Within r2SCAN+rVV10, the (1 0 0) surface plane of beta-Ca$_{3}$Al$_{2}$N$_{4}$ (remark: may be polar) is found to have a surface formation energy of 1.84 J/m2.
Within r2SCAN meta-GGA, NaLiBi2 (P4/mmm) is found to have a calculated density of 7.08 g/cm3, an energy relative to the most stable decomposition products of 26 meV per atom, an atomization energy per atom of 2.18 eV per atom and a total DOS at the Fermi energy of 0.38 per eV per atom.
Within PBE0, NaBa$_{17}$Ca$_{9}$O$_{27}$ (Cm) (remark: the magnetic order is undecided) is found to have a largest local moment of 0.32 μB and a magnetisation μ$_{0M}$ of 0.01 T.
Within r2SCAN meta-GGA, the (001) surface of TaVO5 (P4/n) is found to have an ionization potential of 9.07 eV.
Within r2SCAN+rVV10, Nb$_{5}$Te$_{4}$ (I4/m) is found to have a crystal elongation from the Wulff construction of 1.94, a Wulff shape flatness of 1, a Wulff-averaged surface energy of 0.742 J/m2, a formation energy of a 5 nm nanoparticle of -0.326 eV per atom and a sphericity (Wulff construction) of 0.88.
Within r2SCAN meta-GGA, Ca$_{2}$CdSb$_{2}$ (Pnma) is found to have a formation energy from the elements of -0.97 eV per atom.
Within r2SCAN meta-GGA, Sc3Ni2Ga9 (Immm) is found to have a surface energy of the most stable facet and termination of 1.02 J/m2 and a work function of the most stable termination of the lowest-energy surface of 4.29 eV.
Within HSE06 hybrid DFT, Zn$_{3}$Se$_{2}$S (Cc) is found to have a computed smallest direct band-gap energy E$_{g}$,dir of 2.68 eV and a bandgap calculated with spin–orbit coupling (SOC) of 2.58 eV.
SmGa (Fm$\bar{3}$m) (NSP calculation) was studied in r2SCAN meta-GGA, where its calculated density equals 6.63 g/cm3 and its total DOS at the Fermi energy equals 1.874 per eV per atom.
Within r2SCAN meta-GGA, Sm$_{2}$Mo$_{2}$C$_{3}$ (C2/m) is found to have a calculated density of 8.09 g/cm3, an energy relative to the most stable decomposition products of -46 meV per atom and a total DOS at the Fermi energy of 0.23 per eV per atom.
Sr$_{2}$Si$_{5}$N$_{8}$ (Pmn2$_{1}$) was studied in r2SCAN meta-GGA, where its V/N equals 12.1 Å³ per atom.
Within r2SCAN+rVV10, Y2CS (R-3m) is found to have a net magnetic moment μ of 0.00 Bohr magnetons per atom.
Nb5Ir (Cmmm) was studied in r2SCAN meta-GGA, where its crystal elongation from the Wulff construction equals 1, its Wulff shape flatness equals 1, its proportion of the equilibrium particle surface occupied by the dominant facet type equals 38.1 %, its Wulff-averaged surface energy equals 2.60 J/m2, its formation energy of a 5 nm nanoparticle equals 0.049 eV per atom and its sphericity (Wulff construction) equals 0.96.
The (0 0 1) surface plane of HfZr$_{4}$N$_{4}$ (I4/m) was studied in r2SCAN meta-GGA (remark: on (001), with the saddle 0.54 eV below the gas), where its energy barrier for dissociating gaseous H$_{2}$O on the surface (r²SCAN) equals 0.00 eV.
Within RPA on RPBE's orbitals, for r2SCAN's lowest face, beta′-AgZn (Pm$\bar{3}$m) is found to have a surface energy in the random phase approximation of 1.21 J/m2.
Within r2SCAN meta-GGA, In$_{8}$Ga$_{7}$Al$_{16}$RuO$_{48}$ (C2) (remark: the magnetic order is undecided) is found to have a largest local moment of 0.61 μB, a magnetisation μ$_{0M}$ of 0.01 T and an energy advantage of parallel spin alignment over the best alternative arrangement of 0.0 meV per magnetic atom.